Calculated properties

crystal  symmetry  case  functional  remark  result
(100) surface of β-ZrF₄  -  ligand transfer F* + Al(CH3)3 → CH3* + AlF(CH3)2, which hands CH3 to a top Zr atom (originally bonded to 6 F), 1.54 nm^2 surface supercell  HSE06-D3(BJ)//r2SCAN+rVV10  r2SCAN+rVV10 missed its lab check on barriers; a higher saddle may lie on the way; a lower path may exist; a more strongly bound state lies off this path  overall activation energy with desorption included, taken as the largest climb from any state to a later one 1.82 eV
one additional S atom incorporated in an amorphous WSi₂ matrix  -  in one cell, at the highest saddle of the easiest endless path, with nearby atoms Si 2.11, Si 2.12, Si 2.34, W 2.72 Å away, without zero-point energy  PBEsol on rescaled r2SCAN geometries  not checked against measurements; a most stable site has a host atom moved to another place, and a lower one may have been missed; for H in metallic glasses such barriers are mostly above the measured ones; a learned potential made the glass  diffusion barrier 3.28 eV
a single Co adatom at a close-packed step of Ag(100)  -  -  transition-state theory on RPBE with r2SCAN+rVV10's prefactor  the same calculation in r2SCAN+rVV10 missed its lab check on barriers  hopping rate per path along the step edge, at its foot, at 25 °C 2.4e+06 s⁻¹; hopping rate per path along the step edge, at its foot, at 100 °C 4.3e+07 s⁻¹; hopping rate per path along the step edge, at its foot, at 250 °C 1.1e+09 s⁻¹; hopping rate per path along the step edge, at its foot, at 400 °C 7e+09 s⁻¹
wurtzite AlN  P6₃mc, hexagonal  defect pair of a germanium substitutional on aluminum and a nitrogen vacancy, overall spin moment 0 μB when the defect charge is 0, 1 μB when it is -1, metastable arrangement when it is 0  r2SCAN + one-dimensional multiphonon theory with HSE06 coupling  one charge is never the lowest (negative U); from an extrapolated curve; other routes probably dominate; such values missed their lab check badly, and real capture can be far faster  direct multiphonon-emission cross section for conduction-band electron capture at 300 K, q = 0 1.6e-17 cm²